Calculated properties

1. NiCu (space group #221): DFT-PBE mean Fermi velocity ⟨v_F⟩ 2.102 10⁵ m/s, largest atomic spin magnetic moment 0.163 μB
2. Ga2BiSb3Te9, sheet: DFT (LDA) ΔH_f -0.08 eV/atom
3. TiMoN2F4 (space group #38): PBE+D3(BJ) (remark: doubtful) harmonic average of the effective mass of holes over crystal directions 0.630 m_e
4. KCdI3 (space group Pm-3m): DFT-PBEsol D(E) averaged from about 0.2 eV below to about 0.2 eV above E_F 0.366 states/eV per atom
5. CdHgSe2 (space group #31): DFT-r2SCAN (remark: doubtful: the gap is so narrow that the bands may be crossed or inverted) calculated energy gap 0.12 eV
6. Mo2SSeTe2 (space group #156): LAK calculated energy gap 0.17 eV
7. Ga2Al3N4As (space group #44): DFT-r2SCAN cell parameter a 3.294 Å, lattice parameter b 3.298 Å, unit-cell parameter c 23.47 Å, ρ 4.577 g/cc, average distance from each atom to its closest neighbor 1.983 Å
8. La4ZnAs4O (space group #215), +3% biaxial strain in (001), no Poisson relaxation: SevenNet-l3i5+D3(BJ) (machine-learned potential) energy difference ΔE with respect to the unstrained lattice 21.75 meV atom⁻¹, mean biaxial stress (tension positive) 4.300 GPa